Simulation summary

Al3Y4Sr4Ba4SiO17N2F (Cm), shells: N 2p O 2p | PBEsol-1/2 on N 2p and O 2p | minimum direct gap minus band gap in PBEsol-1/2 on N 2p and O 2p: 0.04 eV